Simulation summary

| formula | case | method | remark | result |
|---|---|---|---|---|
| clean Mo(110) surface | bis(ethylbenzene)molybdenum adsorbed on a full inhibitor layer of trimethoxy(propyl)silane (bound by Si(nPr)(OMe)3 → SiC5H13O2* + CH2O* + ½ H2; 2.0 per nm²), less one molecule per cell,, 1.54 nm² supercell | transition-state theory on optB88-vdW//r²SCAN+rVV10 | not checked against measurements; with estimated vibrations | Arrhenius activation energy of molecular desorption at 250 °C 1.48 eV; log10 of the rate coefficient for molecular desorption in s⁻¹ at 150 °C 1.4; log10 of the rate coefficient for molecular desorption in s⁻¹ at 250 °C 4.8; log10 of the rate coefficient for molecular desorption in s⁻¹ at 350 °C 7.1 |
| clean Cu(111) surface | MoO2Cl2 adsorbed on a full inhibitor layer of acetic acid (bound by AcOH → C2H3O2* + ½ H2; 6.7 per nm²), less one molecule per cell,, 1.48 nm² supercell | transition-state theory on r²SCAN+rVV10 | not checked against measurements; it binds more strongly between the inhibitors; rates may be too high at low temperature; with estimated vibrations | Arrhenius activation energy of molecular desorption at 400 °C 0.51 eV; log₁₀ of the Arrhenius prefactor for desorption of the intact molecule, in s⁻¹, at 400 °C 16.4; log10 of the rate coefficient for molecular desorption in s⁻¹ at 250 °C 11.5; log10 of the rate coefficient for molecular desorption in s⁻¹ at 400 °C 12.6 |